Calculated properties

* AlGaP2 (P-4m2): GFN1-xTB (tight binding) ΔH_mix relative to AlP (F-43m) and GaP (F-43m) -46.37 meV per atom